Crystal	System	Method	Remark	Segregation energy at the most favourable site relative to the corresponding bulk Al$_3$Sc site, negative if bound [eV]
L12 Al$_3$Sc Σ5 (310)[001] symmetric tilt boundary with Ta replacing Al	GB solute coverage = 0.95 atoms nm⁻²	RPBE	not checked against measurements	-1.33